Calculated properties

At the DFT-PBEsol level, the (11-20) surface of Cd2ZnSTe2 in P3m1 (6.5 Å film) shows an E_vac − E_VBM of 5.40 eV.